* isolated neutral K–Pb atom pair, lowest-energy state found, with respect to the isolated atoms: scalar-relativistic Hartree-Fock (remark: not checked against measurements; lacks spin-orbit coupling, which matters here) interaction energy (1 Å apart) 194.5 eV, interaction energy (1.1 Å apart) 133.1 eV, interaction energy (1.2 Å apart) 92.66 eV, interaction energy (1.3 Å apart) 65.27 eV, interaction energy (1.4 Å apart) 46.34 eV, interaction energy (1.5 Å apart) 33.13 eV
* an isolated pair of neutral Sn and Re atoms, lowest electronic state found, relative to the separate atoms: scalar-relativistic Hartree-Fock (remark: not checked against measurements; lacks spin-orbit coupling, which matters here) interaction energy (1.1 Å apart) 192.1 eV, interaction energy (1.2 Å apart) 127.9 eV, interaction energy (1.3 Å apart) 86.28 eV, interaction energy (1.4 Å apart) 59.08 eV, interaction energy (1.5 Å apart) 40.14 eV, interaction energy (1.6 Å apart) 27.02 eV
* isolated neutral Zn–Tc atom pair, lowest-energy state found, with respect to the isolated atoms: scalar-relativistic ωB97M-V (remark: not checked against measurements) interaction energy (1.3 Å apart) 36.12 eV, interaction energy (1.4 Å apart) 23.88 eV, interaction energy (1.5 Å apart) 15.78 eV, interaction energy (1.6 Å apart) 10.18 eV, interaction energy (1.8 Å apart) 4.091 eV, interaction energy (2 Å apart) 1.555 eV
* an isolated pair of neutral Se and Ru atoms, lowest electronic state found, relative to the separate atoms: scalar-relativistic LDA (remark: not checked against measurements) interaction energy (0.3 Å apart) 9285.8 eV, interaction energy (0.35 Å apart) 6186.1 eV, interaction energy (0.4 Å apart) 4322.8 eV, interaction energy (0.45 Å apart) 3130.2 eV, interaction energy (0.5 Å apart) 2233.1 eV, interaction energy (0.6 Å apart) 1190.6 eV
* an isolated pair of neutral Rb and Bi atoms, lowest electronic state found, relative to the separate atoms: scalar-relativistic CCSD(T) (remark: not checked against measurements; lacks spin-orbit coupling, which matters here) interaction energy (1.1 Å apart) 192.8 eV, interaction energy (1.2 Å apart) 131.2 eV, interaction energy (1.3 Å apart) 90.76 eV, interaction energy (1.4 Å apart) 63.42 eV, interaction energy (1.5 Å apart) 44.55 eV, interaction energy (1.6 Å apart) 31.39 eV
* isolated neutral Ca–Br atom pair, lowest-energy state found, with respect to the isolated atoms: scalar-relativistic MP2 (remark: not checked against measurements) interaction energy (1.6 Å apart) 12.19 eV, interaction energy (1.8 Å apart) 3.731 eV, interaction energy (2 Å apart) -0.649 eV, interaction energy (2.2 Å apart) -2.742 eV
* isolated neutral Li–Si atom pair, lowest-energy state found, with respect to the isolated atoms: scalar-relativistic Hartree-Fock (remark: not checked against measurements) interaction energy (0.05 Å apart) 8694.6 eV, interaction energy (0.07 Å apart) 5576.5 eV, interaction energy (0.1 Å apart) 3342.4 eV, interaction energy (0.125 Å apart) 2356.1 eV, interaction energy (0.15 Å apart) 1738.3 eV, interaction energy (0.2 Å apart) 1047.1 eV
* isolated neutral Zr–Mo atom pair, lowest-energy state found, with respect to the isolated atoms: scalar-relativistic LDA (remark: not checked against measurements) interaction energy (1.3 Å apart) 34.90 eV, interaction energy (1.4 Å apart) 17.90 eV, interaction energy (1.5 Å apart) 7.456 eV, interaction energy (1.6 Å apart) 1.270 eV, interaction energy (1.8 Å apart) -4.070 eV, interaction energy (2 Å apart) -5.397 eV
* isolated neutral H–Br atom pair, lowest-energy state found, with respect to the isolated atoms: scalar-relativistic MP2 (remark: not checked against measurements) interaction energy (0.05 Å apart) 6785.3 eV, interaction energy (0.07 Å apart) 4251.4 eV, interaction energy (0.1 Å apart) 2494.6 eV, interaction energy (0.125 Å apart) 1740.3 eV, interaction energy (0.15 Å apart) 1266.8 eV, interaction energy (0.2 Å apart) 724.7 eV
* isolated neutral Zn–Sn atom pair, lowest-energy state found, with respect to the isolated atoms: scalar-relativistic Hartree-Fock (remark: not checked against measurements) interaction energy (1.3 Å apart) 44.37 eV, interaction energy (1.4 Å apart) 29.21 eV, interaction energy (1.5 Å apart) 19.50 eV, interaction energy (1.6 Å apart) 13.12 eV, interaction energy (1.8 Å apart) 5.931 eV, interaction energy (2 Å apart) 2.530 eV
* isolated neutral F–Kr atom pair, lowest-energy state found, with respect to the isolated atoms: scalar-relativistic CCSD(T) (remark: not checked against measurements) interaction energy (1 Å apart) 49.10 eV, interaction energy (1.1 Å apart) 30.23 eV, interaction energy (1.2 Å apart) 19.14 eV, interaction energy (1.3 Å apart) 12.42 eV, interaction energy (1.4 Å apart) 8.164 eV, interaction energy (1.5 Å apart) 5.347 eV
* an isolated pair of neutral Pd and W atoms, lowest electronic state found, relative to the separate atoms: scalar-relativistic ωB97M-V (remark: not checked against measurements) interaction energy (0.4 Å apart) 7666.2 eV, interaction energy (0.45 Å apart) 5303.5 eV, interaction energy (0.5 Å apart) 3741.4 eV, interaction energy (0.6 Å apart) 2010.3 eV, interaction energy (0.7 Å apart) 1147.8 eV, interaction energy (0.8 Å apart) 667.5 eV
* isolated neutral He–Lu atom pair, lowest-energy state found, with respect to the isolated atoms: scalar-relativistic MP2 (remark: not checked against measurements) interaction energy (1.4 Å apart) 4.698 eV, interaction energy (1.5 Å apart) 3.259 eV, interaction energy (1.6 Å apart) 2.331 eV, interaction energy (3.25 Å apart) 0.088 eV
* an isolated pair of neutral He and La atoms, lowest electronic state found, relative to the separate atoms: scalar-relativistic r2SCAN (remark: not checked against measurements; r2SCAN's free La atom has a configuration that isn't the lowest in CCSD(T)) interaction energy (1.2 Å apart) 13.92 eV, interaction energy (1.3 Å apart) 9.732 eV, interaction energy (1.4 Å apart) 6.766 eV, interaction energy (1.5 Å apart) 4.661 eV, interaction energy (1.6 Å apart) 3.179 eV, interaction energy (1.8 Å apart) 1.447 eV
* isolated neutral He–Pb atom pair, lowest-energy state found, with respect to the isolated atoms: scalar-relativistic MP2 (remark: not checked against measurements) interaction energy (0.1 Å apart) 9939.5 eV, interaction energy (0.125 Å apart) 6761.2 eV, interaction energy (0.15 Å apart) 4804.3 eV, interaction energy (0.2 Å apart) 2674.9 eV, interaction energy (0.25 Å apart) 1658.4 eV, interaction energy (0.3 Å apart) 1103.9 eV
* an isolated pair of neutral Nb and Mo atoms, lowest electronic state found, relative to the separate atoms: scalar-relativistic LDA (remark: not checked against measurements) interaction energy (0.7 Å apart) 833.8 eV, interaction energy (0.8 Å apart) 502.8 eV, interaction energy (0.9 Å apart) 298.0 eV, interaction energy (1 Å apart) 175.0 eV, interaction energy (1.1 Å apart) 101.9 eV, interaction energy (1.2 Å apart) 57.91 eV
* isolated neutral Rh–Lu atom pair, lowest-energy state found, with respect to the isolated atoms: scalar-relativistic CCSD(T) (remark: not checked against measurements; less sure, as one determinant describes the pair poorly) interaction energy (0.9 Å apart) 354.7 eV, interaction energy (1 Å apart) 209.3 eV, interaction energy (1.1 Å apart) 124.8 eV, interaction energy (1.2 Å apart) 74.37 eV, interaction energy (1.3 Å apart) 43.49 eV, interaction energy (1.4 Å apart) 24.30 eV
* isolated neutral Br–Bi atom pair, lowest-energy state found, with respect to the isolated atoms: scalar-relativistic MP2 (remark: not checked against measurements) interaction energy (0.5 Å apart) 3462.0 eV, interaction energy (0.6 Å apart) 1882.3 eV, interaction energy (0.7 Å apart) 1105.8 eV, interaction energy (0.8 Å apart) 674.4 eV, interaction energy (0.9 Å apart) 417.9 eV, interaction energy (1 Å apart) 264.4 eV
* an isolated pair of neutral K and Ag atoms, lowest electronic state found, relative to the separate atoms: scalar-relativistic LDA (remark: not checked against measurements) interaction energy (1.2 Å apart) 51.73 eV, interaction energy (1.3 Å apart) 33.82 eV, interaction energy (1.4 Å apart) 21.91 eV, interaction energy (1.5 Å apart) 14.00 eV, interaction energy (1.6 Å apart) 8.759 eV, interaction energy (1.8 Å apart) 2.965 eV
* isolated neutral Sc–Ir atom pair, lowest-energy state found, with respect to the isolated atoms: scalar-relativistic CCSD(T) (remark: not checked against measurements; lacks spin-orbit coupling, which matters here) interaction energy (1.6 Å apart) 0.500 eV, interaction energy (1.8 Å apart) -3.875 eV
* isolated neutral Sc–Co atom pair, lowest-energy state found, with respect to the isolated atoms: scalar-relativistic r2SCAN (remark: not checked against measurements; r2SCAN's free Co atom has a configuration that isn't the lowest in CCSD(T)) interaction energy (0.8 Å apart) 157.8 eV, interaction energy (0.9 Å apart) 90.99 eV, interaction energy (1 Å apart) 52.46 eV, interaction energy (1.1 Å apart) 28.96 eV, interaction energy (1.2 Å apart) 14.59 eV, interaction energy (1.3 Å apart) 6.086 eV
* isolated neutral Pt–Hg atom pair, lowest-energy state found, with respect to the isolated atoms: scalar-relativistic ωB97M-V (remark: not checked against measurements; lacks spin-orbit coupling, which matters here) interaction energy (2 Å apart) 2.998 eV, interaction energy (2.2 Å apart) 0.244 eV, interaction energy (2.4 Å apart) -0.639 eV
* isolated neutral S–Cu atom pair, lowest-energy state found, with respect to the isolated atoms: scalar-relativistic ωB97M-V (remark: not checked against measurements) interaction energy (1.8 Å apart) -2.339 eV
* isolated neutral V–Pt atom pair, lowest-energy state found, with respect to the isolated atoms: scalar-relativistic MP2 (remark: not checked against measurements) interaction energy (0.35 Å apart) 6661.0 eV, interaction energy (0.4 Å apart) 4539.8 eV, interaction energy (0.45 Å apart) 3181.0 eV, interaction energy (0.5 Å apart) 2294.1 eV, interaction energy (0.6 Å apart) 1260.5 eV, interaction energy (0.7 Å apart) 704.0 eV
* isolated neutral Sc–As atom pair, lowest-energy state found, with respect to the isolated atoms: scalar-relativistic r2SCAN (remark: not checked against measurements) interaction energy (0.25 Å apart) 7590.4 eV, interaction energy (0.3 Å apart) 4928.6 eV, interaction energy (0.35 Å apart) 3388.4 eV, interaction energy (0.4 Å apart) 2429.1 eV, interaction energy (0.45 Å apart) 1722.6 eV, interaction energy (0.5 Å apart) 1229.3 eV
* isolated neutral Sr–Ba atom pair, lowest-energy state found, with respect to the isolated atoms: scalar-relativistic CCSD(T) (remark: not checked against measurements) interaction energy (1.4 Å apart) 71.62 eV, interaction energy (1.5 Å apart) 51.56 eV, interaction energy (1.6 Å apart) 37.84 eV, interaction energy (1.8 Å apart) 20.65 eV, interaction energy (2 Å apart) 11.47 eV, interaction energy (2.2 Å apart) 6.601 eV
* isolated neutral B–Ca atom pair, lowest-energy state found, with respect to the isolated atoms: scalar-relativistic MP2 (remark: not checked against measurements) interaction energy (1.4 Å apart) 6.415 eV, interaction energy (1.5 Å apart) 4.758 eV, interaction energy (1.6 Å apart) 3.517 eV, interaction energy (1.8 Å apart) 1.469 eV, interaction energy (2 Å apart) 0.200 eV, interaction energy (2.2 Å apart) -0.285 eV
* isolated neutral Li–Ba atom pair, lowest-energy state found, with respect to the isolated atoms: scalar-relativistic Hartree-Fock (remark: not checked against measurements) interaction energy (0.1 Å apart) 11105.5 eV, interaction energy (0.125 Å apart) 7691.6 eV, interaction energy (0.15 Å apart) 5633.1 eV, interaction energy (0.2 Å apart) 3329.1 eV, interaction energy (0.25 Å apart) 2102.0 eV, interaction energy (0.3 Å apart) 1396.9 eV
* isolated neutral Ni–Cs atom pair, lowest-energy state found, with respect to the isolated atoms: scalar-relativistic CCSD(T) (remark: not checked against measurements) interaction energy (1.1 Å apart) 96.18 eV, interaction energy (1.2 Å apart) 60.05 eV, interaction energy (1.3 Å apart) 37.71 eV, interaction energy (1.4 Å apart) 23.54 eV, interaction energy (1.5 Å apart) 14.43 eV, interaction energy (1.6 Å apart) 8.569 eV
* an isolated pair of neutral P and Cd atoms, lowest electronic state found, relative to the separate atoms: scalar-relativistic ωB97M-V (remark: not checked against measurements) interaction energy (0.25 Å apart) 7752.0 eV, interaction energy (0.3 Å apart) 5155.3 eV, interaction energy (0.35 Å apart) 3583.8 eV, interaction energy (0.4 Å apart) 2515.4 eV, interaction energy (0.45 Å apart) 1806.3 eV, interaction energy (0.5 Å apart) 1331.7 eV
* isolated neutral Sn–Ba atom pair, lowest-energy state found, with respect to the isolated atoms: scalar-relativistic r2SCAN (remark: not checked against measurements) interaction energy (1.4 Å apart) 67.83 eV, interaction energy (1.5 Å apart) 47.42 eV, interaction energy (1.6 Å apart) 32.95 eV, interaction energy (1.8 Å apart) 15.38 eV, interaction energy (2 Å apart) 6.594 eV, interaction energy (2.2 Å apart) 2.290 eV
* isolated neutral He–Zn atom pair, lowest-energy state found, with respect to the isolated atoms: scalar-relativistic ωB97M-V (remark: not checked against measurements) interaction energy (0.6 Å apart) 79.89 eV, interaction energy (0.7 Å apart) 49.10 eV, interaction energy (0.8 Å apart) 30.60 eV, interaction energy (0.9 Å apart) 19.40 eV, interaction energy (1 Å apart) 12.61 eV, interaction energy (1.1 Å apart) 8.450 eV